Computed values

r2SCAN run on ScHfCu2 [P4/mmm], (110) surface, 11.3 Å film finished: density of electronic states g(E) within roughly 0.2 eV on either side of the Fermi level = 1.013 states/eV per atom
PBEsol+SOC run on ZrGa3 [I4/mmm, no. 139], substitutional aluminum impurity at the gallium site (AlGa) (site 2 of 2), 16.7% Al finished: density of electronic states g(E) within roughly 0.4 eV on either side of the Fermi level = 0.311 states/eV per atom